Computed values

Gallium on the indium site paired with nitrogen on the oxygen site (GaIn–NO) in c-In₂O₃ (charge +2, spin 1/2, on the In site with 6 O at a mean 2.19 Å, about C1 symmetry, nucleus: In with 6 O at 2.13 to 2.34 Å, 3.32 Å from the atom with the most spin) was studied in HSE06 (remark: the isotropic part lacks core polarization), where its indium-115 isotropic HFC constant equals 77.3 MHz and its anisotropic ¹¹⁵In hyperfine interaction constant b (A∥ = a + 2b) equals 7.68 MHz.
Lithium on the zinc site paired with fluorine in an interstitial position (Li_Zn–Fᵢ) in InGaZnO₄ (P2/m, #10) (Ga and Zn ordered in rows, charge -1, spin 1/2, about C1 symmetry, nucleus: In with 6 O at 2.14 to 2.23 Å, 5.04 Å from the atom with the most spin) was studied in r2SCAN on HSE06 geometries (remark: the isotropic part lacks core polarization), where its indium-115 isotropic HFC constant equals -4.93 MHz and its anisotropic ¹¹⁵In hyperfine interaction constant b (A∥ = a + 2b) equals 0.18 MHz.